Simulation summary

SnSi2 (I-4m2), point defect In_Sn, 1 of 10 replaced
functional: PBE
calculated gap between filled and empty levels: 0.000 eV

InGa2Sb3 (Imm2)
functional: PET-MAD-S 1.6 (machine-learned potential)
shear modulus (Hill average): 25.57 GPa
Young's modulus (Hill average): 64.56 GPa
Poisson's ratio (Hill average): 0.262
Vickers hardness (empirical estimate): 3.862 GPa
longitudinal speed of sound in a polycrystal: 3.778 km/s
transverse speed of sound in a polycrystal: 2.145 km/s

Mg2HfGeO6 (Cm)
functional: PBEsol
remark: doubtful
hole mass (harmonic mean over directions): 4.553 m_e

half-Heusler LiInSn(110) slab, 7.1 Å thick film
functional: PBEsol
density of states within about 0.2 eV of the Fermi level: 0.209 states/eV per atom